Crystal & Case & Method & Remark & Log10 of the reaction probability per collision from the gas (300 °C, if the layer doesn't block it) \\
\hline
decomposition of surface-bound Mo(CH2CHCHCH2)3 to surface-bound Mo(CH2CHCHCH2)2(CH2CHCHCH) and H on Mo(110) already carrying 11.4 H adatoms per nm² & simulation cell of 1.75 nm² in the surface plane & harmonic transition-state theory on RPBE//rev-vdW-DF2 & the barrier may be far too high, as the path may not begin at the reactant's lowest pose; may be too fast, as any rise to the separated fragments isn't counted & -14.5 \\
the reaction Ru(PhEt)(chd)* → Ru(cyclo[CH2CHCHCHCHCH])(PhEt)* + H* on Ru(10-15) precovered with 5.9 CO per nm² & 1.69 nm² cell, PhEt: ethylbenzene, chd: 1,3-cyclohexadiene & harmonic transition-state theory on RPBE//rev-vdW-DF2 & may be too fast, as any rise to the separated fragments isn't counted & -16.8 \\
the reaction CH3OH* → CH3O* + H* on Ir(111) precovered with 1.9 hfac per nm² & 1.61 nm² cell, hfac: hexafluoroacetylacetonate & harmonic transition-state theory on RPBE//rev-vdW-DF2 & the barrier may be too high, as the path starts above the reactants' lowest state; any barrier to entering the layer is left out & -16.1 \\
reaction ScCp2Cl* → ScCpCl* + (Cp)* on Al/Sc-terminated Al3Sc(111) precovered with 2.5 (Cp) per nm² & simulation cell of 2.03 nm² in the surface plane & harmonic transition-state theory on RPBE//rev-vdW-DF2 & the path may rise further; a lower path may have been missed; only an estimate, as no saddle converged; may be too fast, as any rise to the separated fragments isn't counted; DFT didn't follow the whole path & -21.4 \\
reaction Ni(dmap)2* → Ni(dmap)* + dmap* on Al/Ni-terminated NiAl(110) precovered with 7.3 CH3 per nm² & 1.64 nm² cell, dmap: 1-dimethylamino-2-propoxide & harmonic transition-state theory on RPBE//rev-vdW-DF2 & only an estimate, as no saddle converged; may be too fast, as any rise to the separated fragments isn't counted; DFT didn't follow the whole path & -35.1 \\
the reaction Si3H8* → SiH3SiHSiH3* + H* on Co/Si-terminated CoSi(100) precovered with 3.2 Me-amd per nm² & 1.56 nm² cell, Me-amd: N,N'-dimethylacetamidinate & harmonic transition-state theory on optB88-vdW//rev-vdW-DF2 & the same calculation in rev-vdW-DF2 missed its lab check on clean surfaces' barriers; the layer has a lower arrangement that the search missed; the barrier may be far too high, as the path may not begin at the reactant's lowest pose & -13.6 \\
conversion of adsorbed Rh(acac)3 into adsorbed Rh(CH3C(O)CHC(CH2)O)(acac)2 plus adsorbed H on Rh(211) covered beforehand with 5.6 O per nm² & 1.78 nm² cell, acac: acetylacetonate & harmonic transition-state theory on RPBE//rev-vdW-DF2 & any barrier to entering the layer is left out; may be too fast, as any rise to the separated fragments isn't counted & -22.7 \\
surface reaction SiHCl3* → SiHCl2* + Cl* over Si-terminated CoSi2(111) with a preadsorbed Cl density of 9.0 per nm² & simulation cell of 1.12 nm² in the surface plane & harmonic transition-state theory on RPBE//rev-vdW-DF2 & the barrier may be too high, as the path starts above the reactants' lowest state; the saddle has no imaginary mode on a rigid slab; may include a further rebuilding of the surface; the saddle is mainly another motion than the bond's breaking & -51.1 \\
MoOCl4(ads) → MoCl4(ads) + O(ads) on Si-terminated tetragonal MoSi2(112), CH3-precovered at 6.5 nm⁻² & simulation cell of 1.24 nm² in the surface plane & harmonic transition-state theory on r2SCAN+rVV10//rev-vdW-DF2 & the same calculation in rev-vdW-DF2 missed its lab check on clean surfaces' barriers; the layer has a lower arrangement that the search missed; the saddle has no imaginary mode on a rigid slab; the surface itself rearranges; the layer rearranges into a higher form than its reference, and a lower one may exist; may include a further rebuilding of the surface; any barrier to entering the layer is left out; may be too fast, as any rise to the separated fragments isn't counted & -3.0 \\
SiH2I2(ads) → SiH2I(ads) + I(ads) on Si-terminated NiSi2(111), CH2CHCH2-precovered at 5.2 nm⁻² & simulation cell of 1.15 nm² in the surface plane & harmonic transition-state theory on rev-vdW-DF2 & this method missed its lab check on clean surfaces' barriers; the layer has a lower arrangement that the search missed; the barrier may be too high, as the path starts above the reactants' lowest state; the surface itself rearranges; the layer rearranges into a higher form than its reference, and a lower one may exist; the search may have missed a lower arrangement of the layer; only an estimate, as no saddle converged & -15.4 \\
surface reaction SiH3N(CH3)2_ad → SiH2N(CH3)2_ad + H_ad on Si-terminated WSi2(112) (tetragonal phase) in the presence of 14.5 coadsorbed F per nm² & simulation cell of 1.24 nm² in the surface plane & harmonic transition-state theory on RPBE//rev-vdW-DF2 & the layer has a lower arrangement that the search missed; the surface itself rearranges; the layer rearranges into a higher form than its reference, and a lower one may exist; may include a further rebuilding of the surface; any barrier to entering the layer is left out; may be too fast, as any rise to the separated fragments isn't counted & -26.0 \\